With rev-vdW-DF2, we obtain for the reaction HCOOH* → CHOH* + O* on Rh(211) precovered with 2.8 CH2CHCH2 per nm² (1.07 nm² cell) (remark: the barrier may be too high, as the path starts above the reactants' lowest state; the layer rearranges into a higher form than its reference, and a lower one may exist) a breaking O-C bond distance at the TS of 2.01 angstrom, a magnitude of the TS imaginary frequency with the slab atoms held fixed of 358 cm^-1, a net atomic Bader charges summed over the adsorbate in the transition state of -0.66 e and a ΔZPE‡ (forward) of -0.05 eV.